Task: estimate the DD-RSH-CAM result for monoclinic ordered AlAs0.5Sb0.5 [Pm].
Answer: computed largest energy gap near the Fermi level 1.246 eV and computed HOMO-LUMO gap 1.246 eV

Task: estimate the r²SCAN result for Mg substituting for Si in orthorhombic BeSiN2 [Pna21] (1 in 16).
Answer: computed largest energy gap near the Fermi level 5.245 eV and computed HOMO-LUMO gap 0.000 eV

Task: estimate the M06-SX result for SnGe3Si6 [Imm2].
Answer: computed largest energy gap near the Fermi level 0.584 eV and computed HOMO-LUMO gap 0.584 eV

Q: What does HSE give for a neutral Li-site vacancy (VLi) in trigonal LuLiTe2 [P-3m1] (36-site supercell)?
A: The computed largest energy gap near the Fermi level is 1.681 eV and the computed HOMO-LUMO gap is 0.000 eV.

Task: estimate the HSE result for As substituting for S (AsS) in tetragonal ordered Mg0.5Zn0.5S [P-4m2] (substitution level 1/16).
Answer: computed largest energy gap near the Fermi level 1.595 eV, computed HOMO-LUMO gap 1.375 eV, net μ_spin per cell 1 μ_B and largest on-site spin moment 0.394 μ_B

Q: What does optB88-vdW give for rhombohedral Al2Sc2Y3N7 [R-3m]?
A: The computed largest energy gap near the Fermi level is 0.248 eV and the computed HOMO-LUMO gap is 0.248 eV.

As measured, WO3 (P21/c) has a band gap of 2.7 eV (n-type).
Task: estimate the DD-PBE0 result for Zn substituting for W (ZnW) (site 2 of 2) in gamma-WO3 (substitution level 1/8) (remark: doubtful: the run may have ended in a false, metastable or unconverged electronic or spin state).
Answer: computed largest energy gap near the Fermi level 0.582 eV, computed HOMO-LUMO gap 0.000 eV, net μ_spin per cell 4 μ_B and largest on-site spin moment 0.926 μ_B

Task: estimate the HSE result for a neutral Se vacancy in CsMgAgSe2 [C2/m] (30-atom cell).
Answer: computed largest energy gap near the Fermi level 2.255 eV and computed HOMO-LUMO gap 2.255 eV